Simulation summary

When Na2HfS3 (space group C2/m) is calculated with r2SCANh, the heat of formation is -1.8 eV atom⁻¹. We ran r²SCAN on Y3In5S12 (space group P2/c) and found that its heat of formation is -1.3 eV atom⁻¹. When Mg3W5Ag2 (space group P4/nmm) is calculated with r²SCAN, the heat of formation is -0.1 eV atom⁻¹. When Pt2TeSe4 (space group C2/m) is calculated with r2SCAN+rVV10, the heat of formation is -0.4 eV atom⁻¹. We ran HSE on SrLa2Re4O12 (space group R3) and found that its heat of formation is -2.2 eV atom⁻¹. We ran r2SCAN+rVV10 on YScTe3 (space group C2/c) and found that its heat of formation is -1.6 eV atom⁻¹. We ran r2SCAN+rVV10 on LaHfSbO6 (space group C2) and found that its heat of formation is -3.0 eV atom⁻¹. We ran r²SCAN on Mn3IrAl (space group P212121) and found that its heat of formation is -0.5 eV atom⁻¹. When Nb2Te3 (space group C2/m) is calculated with r2SCAN+rVV10, the heat of formation is -0.5 eV atom⁻¹. When ordered NiSb0.5P0.5 (space group Pmma) is calculated with r2SCAN+rVV10, the heat of formation is -0.3 eV atom⁻¹. When AgPdNbO4 (space group Pca21) is calculated with r²SCAN, the heat of formation is -1.6 eV atom⁻¹. We ran r2SCAN+rVV10 on Rh2GeS5 (space group C2/c) and found that its heat of formation is -0.5 eV atom⁻¹.